First-principles data

Crystal	Symmetry	Theory	Remark	Highest Γ-point phonon frequency [cm-1]
Cu2NiS4Si	I-42m, no. 121	PBEsol	not the ground state; without LO-TO splitting	468